DFT results

compound & space group & case & method & net spin moment of the cell [μB] & largest spin moment on one atom [μB] \\
\hline
Na$_3$CrCl$_6$ & P$\bar{3}$1c & Br dopant on a Cl site (Br$_{\mathrm{Cl}}$), 1-in-24 replacement & r²SCAN+rVV10 & 12 & 2.841 \\